{"formula": "Cu2HgIn2S5", "sg": "Cm", "case": "(001) face", "xc": "DFT (r2SCAN)", "E_surf [J m⁻²]": 0.5}
{"formula": "Fe6GaSb3", "sg": "R3m", "xc": "DFT (r2SCAN)", "calculated band gap [eV]": 0.0}
{"formula": "Zr15O29(TeO3)", "sg": "P1", "xc": "DFT (r2SCAN)", "total magnetic moment per atom [Bohr magnetons per atom]": 0.0}
{"formula": "MgGaAl2", "sg": "P4/mmm", "case": "(111) face", "xc": "DFT (r2SCAN)", "work function [eV]": 3.9}